trigonal RbNa5P2 (P3m1) by r2SCAN → m_h* (harmonic average over directions) 0.987 m₀
CuBi3O6 (P2/m) by PBEsol (remark: doubtful: two programs disagree under PBEsol) → m_h* (harmonic average over directions) 2.037 m₀
trigonal Na6OSe2 (P-3m1) by r2SCAN+D4 → m_h* (harmonic average over directions) 0.774 m₀
monoclinic ScCuSSe (C2/m) by N12 → m_h* (harmonic average over directions) 0.344 m₀
monoclinic YScInN3 (P2/m) by r2SCAN → m_h* (harmonic average over directions) 0.438 m₀
MgCdGe2P4 (I-4) by PBEsol → m_h* (harmonic average over directions) 0.247 m₀, Hill shear modulus 33.44 GPa, Hill Young's modulus E_H 86.73 GPa, highest zone-center phonon frequency of the computed cell 379.6 1/cm, E_mix (ref. MgGeP2 and CdGeP2, both I-42d) -1.759 meV/atom, Poisson's ratio (Voigt–Reuss–Hill average) 0.297
Mg3MoAs4 (Pmn21) by TASK (remark: doubtful) → m_h* (harmonic average over directions) 0.707 m₀
CdIn2SiAs3P (Cm) by r2SCAN → m_h* (harmonic average over directions) 0.165 m₀, highest zone-center phonon frequency of the computed cell 433.2 1/cm, E_mix (ref. CdIn2SiAs4 and CdIn2SiP4, both I-42m) 2.739 meV/atom
monoclinic LaAuO3 (P21/m) by PBEsol → m_h* (harmonic average over directions) 1.790 m₀, Hill shear modulus 32.58 GPa, Hill Young's modulus E_H 88.69 GPa, Poisson's ratio (Voigt–Reuss–Hill average) 0.361, polycrystalline P-wave velocity 4.261 km s⁻¹, v_t (polycrystal) 1.986 km s⁻¹
rhombohedral SrCaNCl (R3m) by PBEsol (remark: doubtful) → m_h* (harmonic average over directions) 2.437 m₀
monoclinic La2Pb2SO3Cl2 (Pm) by r2SCAN (remark: doubtful) → m_h* (harmonic average over directions) 4.567 m₀
SnGeSSe (Pmn21) by rVV10 → m_h* (harmonic average over directions) 0.460 m₀, Hill shear modulus 16.26 GPa, Hill Young's modulus E_H 41.16 GPa, Poisson's ratio (Voigt–Reuss–Hill average) 0.266
rhombohedral Ag2SnTeO6 (R3) by r2SCAN (remark: doubtful) → m_h* (harmonic average over directions) 2.102 m₀
triclinic AuInTe2 (P1) by r2SCAN+D3(BJ) (remark: doubtful) → m_h* (harmonic average over directions) 0.892 m₀
tetragonal MgHg2ZnTe4 (P-4m2) by PBEsol → m_h* (harmonic average over directions) 0.085 m₀, Hill shear modulus 14.94 GPa, Hill Young's modulus E_H 40.08 GPa, stiffness matrix element C11 67.47 GPa, stiffness matrix element C12 23.84 GPa
monoclinic Cd2HfO4 (C2/m) by PBEsol → m_h* (harmonic average over directions) 1.549 m₀, Hill shear modulus 34.79 GPa, Hill Young's modulus E_H 91.41 GPa
trigonal Mg2HgZn5Te8 (P3m1) by SG4 → m_h* (harmonic average over directions) 0.240 m₀
orthorhombic PtSnS (Pca21) by LDA (remark: doubtful) → m_h* (harmonic average over directions) 0.385 m₀
tetragonal Ba5Bi2O2 (P4/mmm) by r2SCAN → m_h* (harmonic average over directions) 0.214 m₀
cubic Ba3RaF8 (Pm-3m) by r2SCAN → m_h* (harmonic average over directions) 3.036 m₀, highest zone-center phonon frequency of the computed cell 317.3 1/cm, E_mix (ref. RaF2 and BaF2, both Fm-3m) 2.537 meV/atom
trigonal BaBeSbH (P3m1) by TASK → m_h* (harmonic average over directions) 0.405 m₀
MgHgZn2Te4 (P3m1) by PBEsol → m_h* (harmonic average over directions) 0.160 m₀, Hill shear modulus 16.45 GPa, Hill Young's modulus E_H 43.80 GPa, stiffness matrix element C11 65.51 GPa, stiffness matrix element C12 33.18 GPa
rhombohedral ScYS3 (R3c) by PBEsol → m_h* (harmonic average over directions) 0.486 m₀, Hill shear modulus 28.55 GPa, Hill Young's modulus E_H 76.47 GPa, stiffness matrix element C11 120.2 GPa, stiffness matrix element C12 72.84 GPa
trigonal ZrSn3S3Se5 (P3m1) by r2SCAN-L → m_h* (harmonic average over directions) 0.675 m₀
cubic LiScPtSi (F-43m) by PBEsol → m_h* (harmonic average over directions) 0.368 m₀, Hill shear modulus 69.89 GPa, Hill Young's modulus E_H 178.8 GPa, stiffness matrix element C11 191.5 GPa, stiffness matrix element C12 106.5 GPa
triclinic MgInAlSe3S (P1) by optB88-vdW (remark: doubtful) → m_h* (harmonic average over directions) 1.029 m₀
tetragonal Ga4PAs2Sb (I-4) by PBEsol → m_h* (harmonic average over directions) 0.080 m₀, Hill shear modulus 41.45 GPa, Hill Young's modulus E_H 103.2 GPa, stiffness matrix element C11 106.5 GPa, stiffness matrix element C12 47.90 GPa
hexagonal Li6AsSb (P-6m2) by LDA → m_h* (harmonic average over directions) 0.422 m₀
tetragonal Cs5AgCl4 (I4/mmm) by PBEsol → m_h* (harmonic average over directions) 0.466 m₀, Hill shear modulus 5.73 GPa, Hill Young's modulus E_H 14.89 GPa, stiffness matrix element C11 19.52 GPa, stiffness matrix element C12 13.44 GPa
monoclinic Na2HgSiS3Se (Cm) by r2SCAN (remark: doubtful) → m_h* (harmonic average over directions) 1.148 m₀
tetragonal ScInN2 (P4/nmm) by SOGGA11 → m_h* (harmonic average over directions) 0.530 m₀, Hill shear modulus 131.7 GPa, Hill Young's modulus E_H 323.2 GPa, stiffness matrix element C11 385.0 GPa, stiffness matrix element C12 81.33 GPa
triclinic RbScC2S4O2 (P-1) by r2SCAN+D3(BJ)-ATM (remark: doubtful) → m_h* (harmonic average over directions) 1.109 m₀